Computed values

| Crystal | Symmetry | Case | Functional | Remark | Result |
|---|---|---|---|---|---|
| wurtzite GaN | - | $\mathrm{Li_{Ga}}$–$\mathrm{S_{N}}$, in its lowest form at each charge | r2SCAN | not checked against measurements | lowest principal value of the elastic dipole (positive if it expands the crystal) (charge -1, Fermi level at the valence band top) 11.4 eV; middle principal value of the elastic dipole (positive if it expands the crystal) (charge -1, Fermi level at the valence band top) 12.4 eV; highest principal value of the elastic dipole (positive if it expands the crystal) (charge -1, Fermi level at the valence band top) 15.5 eV |
| monoclinic HfO$_{2}$ | P2$_{1}$/c | $\mathrm{F_{O}}$–$\mathrm{Zr_{Hf}}$, in its lowest form at each charge | DD-r2SCAN | not checked against measurements | lowest principal value of the elastic dipole (positive if it expands the crystal) (charge +1, Fermi level at the valence band top) -2.6 eV; middle principal value of the elastic dipole (positive if it expands the crystal) (charge +1, Fermi level at the valence band top) 1.7 eV; highest principal value of the elastic dipole (positive if it expands the crystal) (charge +1, Fermi level at the valence band top) 3.9 eV |
| zincblende SiC | - | $\mathrm{Al_{Si}}$–$\mathrm{C_{Si}}$, in its lowest form at each charge | HSE06 | not checked against measurements | lowest principal value of the elastic dipole (positive if it expands the crystal) (charge -1, Fermi level at the valence band top) -10.0 eV; middle principal value of the elastic dipole (positive if it expands the crystal) (charge -1, Fermi level at the valence band top) -9.3 eV; highest principal value of the elastic dipole (positive if it expands the crystal) (charge -1, Fermi level at the valence band top) -7.9 eV |
| zircon (ZrSiO$_{4}$) | - | point defect $\mathrm{Be_{i}}$, in the lowest form on its migration path | PBEsol | not checked against measurements | lowest principal value of the elastic dipole (positive if it expands the crystal) (charge +2, Fermi level at the valence band top) 3.3 eV; middle principal value of the elastic dipole (positive if it expands the crystal) (charge +2, Fermi level at the valence band top) 5.6 eV; highest principal value of the elastic dipole (positive if it expands the crystal) (charge +2, Fermi level at the valence band top) 6.2 eV |